Simulation summary

With HISS+SOC, we obtain for the (010) surface of Ba2HgO2Br2 [C2/m] (10.6 Å film) a valence band maximum below the vacuum level of 6.2 eV. Calculations on the (110) zinc-blende CdSe surface [F-43m, No. 216] (8.6 Å slab) with PBE0@PBE yield a valence band maximum below the vacuum level of 6.7 eV. As measured, CdSe (phase not stated) has an ionisation energy of 6.62 eV (single crystal, (110) face, 1x1 surface). Calculations on a sheet of SnGeSe3 [P21/c] (2 layers) with HISS yield a valence band maximum below the vacuum level of 5.8 eV. With r²SCAN, we obtain for the (010) Ga2NP surface [Cm, No. 8] (8.8 Å slab) (remark: doubtful: the cell isn't fully relaxed) a valence band maximum below the vacuum level of 5.1 eV. With LDA, we obtain for the (110) surface of Cs2RbFeF6 [Fm-3m] (9.7 Å film) a valence band maximum below the vacuum level of 5.4 eV. Calculations on a neutral vacancy on the Mn sublattice in a sheet of Mn2GeI6 (supercell of 36 atoms) with HSE06 (remark: not the ground state) yield a valence band maximum below the vacuum level of 6.2 eV. Calculations on the (010) Al2Ga2NP3 surface [Cm, No. 8] (3.7 Å slab) with PBEsol yield a valence band maximum below the vacuum level of 5.9 eV. With HISS+SOC, we obtain for the (010) ordered PbSe0.6Te0.4 surface [Immm, No. 71] (6.3 Å slab) a valence band maximum below the vacuum level of 4.7 eV.